First-principles data

crystal & space group & case & functional & result \\
\hline
NaAlI4 & I-4 & on the lattice of CuAlI4 & PBEsol & frequency of the lowest Γ-point optical mode (negative values denote imaginary frequencies) 27.52 1/cm; average ε∞ 4.019; direction-averaged n(0) 2.005; double refraction (ne − no) -0.008 \\
TiSc2N & Immm, #71 & - & HSE06 & frequency of the lowest Γ-point optical mode (negative values denote imaginary frequencies) 217.3 1/cm \\
V2Sn & I4/mmm & +2% biaxial strain in the (100) plane & HSE06 & frequency of the lowest Γ-point optical mode (negative values denote imaginary frequencies) 166.2 1/cm \\
Bi4As2Se3S & Cm, #8 & - & PBEsol & frequency of the lowest Γ-point optical mode (negative values denote imaginary frequencies) 32.82 1/cm \\
AgSbSe & Pmn21 & - & PBEsol & frequency of the lowest Γ-point optical mode (negative values denote imaginary frequencies) 34.32 1/cm \\
AuAg2MnS4 & I-42m, #121 & +1% (001) biaxial strain & r2SCAN & frequency of the lowest Γ-point optical mode (negative values denote imaginary frequencies) -41.75 1/cm \\
MoWSi4C6 & P3m1, #156 & - & MACE-MPA-0 (machine-learned potential) & frequency of the lowest Γ-point optical mode (negative values denote imaginary frequencies) 66.36 1/cm \\
Co2NiZnN & P4/mmm & - & PET-OMat-S (machine-learned potential) & frequency of the lowest Γ-point optical mode (negative values denote imaginary frequencies) 148.1 1/cm \\